Crystal & Symmetry & Theory & Hill shear modulus [GPa] & Young's modulus E in the Hill approximation [GPa] & C$_{11}$ [GPa] & C$_{12}$ [GPa] & C$_{13}$ [GPa] & C$_{33}$ [GPa] \\
\hline
PbSi$_{3}$C$_{4}$ & P3m1 & MACE-MPA-0 (machine-learned potential) & 97.76 & 249.6 & 333.3 & 106.2 & 107.7 & 369.4 \\